{"formula": "the reaction Rh(CH2CHCH2)3* → Rh(CH2CHCH2)2(CH2CHCH)* + H* on Rh(111) precovered with 10.2 O per nm²", "case": "1.57 nm² cell", "xc": "RPBE//rev-vdW-DF2", "remark": "any barrier to entering the layer is left out", "apparent activation barrier, referenced to the gas-phase reactant [eV]": 1.22}
{"formula": "elementary step IrH(PF3)4* → IrH(PF3)3* + PF3* on Ir(111) at an P precoverage of 5.0 nm⁻²", "case": "surface cell area 1.61 nm²", "xc": "RPBE//rev-vdW-DF2", "apparent activation barrier, referenced to the gas-phase reactant [eV]": 1.83}
{"formula": "reaction AlH3(N(CH3)3)* → AlH2(N(CH3)3)* + H* on Al/Ir-terminated IrAl(110) precovered with 2.9 CH2CHCH2 per nm²", "case": "surface cell area 1.02 nm²", "xc": "rev-vdW-DF2", "remark": "this method missed its lab check on clean surfaces' barriers; only an estimate, as no saddle converged", "apparent activation barrier, referenced to the gas-phase reactant [eV]": -2.48, "coverage-induced shift of the transition-state energy from its clean-surface value, both relative to the gas phase [eV]": 1.02}
{"formula": "MoO2F2(a) → MoOF2(a) + O(a) on the Mo(110) surface with a preadsorbed fluorine density of 10.7 atoms/nm²", "case": "surface cell area 1.12 nm²", "xc": "RPBE//rev-vdW-DF2", "remark": "the layer has a lower arrangement that the search missed; the layer rearranges into a higher form than its reference, and a lower one may exist; only an estimate, as no saddle converged", "apparent activation barrier, referenced to the gas-phase reactant [eV]": -1.18}